First-principles data

compound, system, functional, remark, net per-cycle Ru growth at 200 °C [atoms/nm²], net per-cycle Ru growth at 300 °C [atoms/nm²], net per-cycle Ru growth at 400 °C [atoms/nm²]
plasma-free ALD of Ru metal on Ru(101̄5) with the ethyl complex CpRu(CO)2(C2H5) and HCOOH, "doses: 10 Pa for 2 s then 100 Pa for 10 s, with 5 s purges", a mean-field microkinetic model on RPBE//rev-vdW-DF2 (worse than guessing on published processes), "this model missed its lab check; every site acts as a step edge in the model; the precursor already loosens a ligand as it lands; the model has no sink for the precursor's carbon, so any that stays limits growth; self-limited growth", 1.3, 2.1, 2.4